At the LDA level, FE-phase ZrO2 (Pca21) with [Y] = 6.25% of cation sites, compensating [V_O] = 1.56% of O sites and the dopants filling consecutive cation c-planes one by one (relaxed lattice, Zr30Y2O63 simulation cell) (remark: not checked against measurements) shows a Hill-averaged bulk modulus of 228 GPa and a modulus of rigidity (Hill average) of 97 GPa.

According to r2SCAN+rVV10, Pca2₁ HfO2 with 6.25% Gd on cation sites and 3.12% F on anion sites (fully relaxed, single Hf30Gd2O62F2 SQS) (remark: not checked against measurements) has a Hill-averaged bulk modulus of 221 GPa and a modulus of rigidity (Hill average) of 113 GPa.

According to PBEsol, polar orthorhombic (Pca21) Hf0.5Zr0.5O2 with Te on 12.5% of the cation sites (stress-free, one quasi-random Hf14Zr14Te4O64 cell) (remark: not checked against measurements) has a Hill-averaged bulk modulus of 199 GPa and a modulus of rigidity (Hill average) of 99 GPa.

At the r2SCAN+rVV10 level, layer-doped t-HfO2 (P42/nmc, Si cation fraction 12.5%, adjacent cation planes parallel to the polar phase's bc plane filled in succession) (relaxed lattice, Hf28Si4O64 simulation cell) (remark: not checked against measurements; the tetragonal cell is distorted, and is tetragonal only on average) shows a Hill-averaged bulk modulus of 192 GPa and a modulus of rigidity (Hill average) of 77 GPa.